{"compound": "ordered Si0.25Ge0.75", "space_group": "P3m1, #156", "method": "B3LYP", "calculated direct band gap [eV]": 1.236}
{"compound": "PbHg4S5", "space_group": "Imm2, #44", "system": "(100) in-plane biaxial strain of +2%, no out-of-plane cell relaxation", "method": "DFT (LDA)", "calculated Eg [eV]": 0.97}
{"compound": "LaScO3", "space_group": "I4/mcm, #140", "method": "WC", "remark": "doubtful: it includes the strain energy of another functional's geometry", "ΔEf [eV per atom]": -3.66}
{"compound": "Zr5Sn3O", "space_group": "P6_3/mcm, #193", "method": "DFT (r2SCAN)", "average volume per atom [Å^3/atom]": 19.8}
{"compound": "SiO2", "space_group": "P3_121, #152", "system": "under biaxial strain of +1.2% in the (0001) plane", "method": "DFT (r2SCAN)", "strain-induced change in total energy [meV/atom]": 1.009, "average in-plane normal stress (+ tensile, − compressive) [GPa]": 1.053}
{"compound": "LaY", "space_group": "R3m, #160", "system": "under biaxial strain of -1.5% in the (0001) plane", "method": "DFT (LDA)", "average volume per atom [Å^3/atom]": 31.5}
{"compound": "Hf3NbN4", "space_group": "R-3m, #166", "system": "under biaxial strain of -2% in the (0001) plane", "method": "RPBE", "average volume per atom [Å^3/atom]": 11.5}
{"compound": "RuNbN2", "space_group": "P3m1, #156", "system": "9 GPa", "method": "DFT (PBEsol)", "mean density of states in a window of roughly ±0.2 eV centred on EF [states/eV per atom]": 0.377, "Fermi-surface average of vF [10⁵ m/s]": 5.390}